First-principles data

According to r2SCAN on HSE06 geometries, Mn on Si's site in diamond cubic Si (Fd-3m) (charge -1, spin 2, about Cs symmetry, nucleus: Si with 3 Si at 2.32 to 2.36 Å and 1 Mn at 2.43 Å, 2.43 Å from the atom with the most spin, mean of 2 alike) (remark: may be spin-contaminated; the isotropic part lacks core polarization) has an isotropic ²⁹Si hyperfine coupling a of 24.2 MHz and an axial ²⁹Si hyperfine coupling b (A∥ = a + 2b) of 1.06 MHz.